First-principles data

La2RuSi3 (space group Fmmm), 99Ru Mössbauer spectroscopy / r2SCAN meta-GGA / isomeric shift of ruthenium referred to Ru metal: -0.18 mm/s / Mössbauer quadrupole coupling of ruthenium: 1.21 mm/s / EFG tensor eigenvalue Vzz for Ru: 15.6 ×10²¹ V/m² / (Vxx − Vyy)/Vzz at the Ru site: 0.16
Mg2ZnSi2 (space group P-1) / r2SCAN meta-GGA / volume per atom: 18 Å³ per atom